ωB97M-V/SMD//B3LYP-D4 run on the aqueous cleavage of the Si-Si bond of SiHF2-SiH3 (a cluster model of silicon) by HF2⁻ with NH4⁺, 3 further explicit waters, etchant at 1 mol/L, its parts already together, an alternative to the lowest path found, associative path (remark: this method missed its lab check) finished: Gibbs energy barrier at 25 °C (largest rise from the reactants or any minimum reached first) = 63.3 kJ/mol
PBE0-D3(BJ)/SMD//B3LYP-D4 run on Si–O bond cleavage in the low-k organosilicate cluster model Si(CH3)2(OH)–OSi(OH)3 by two HF molecules in aqueous solution, reactants plus 3 explicit H2O, preformed etchant complex conc. 1 M, associative mechanism, alt. to lowest path found (remark: this method missed its lab check) finished: Gibbs energy barrier at 25 °C (largest rise from the reactants or any minimum reached first) = 71.1 kJ/mol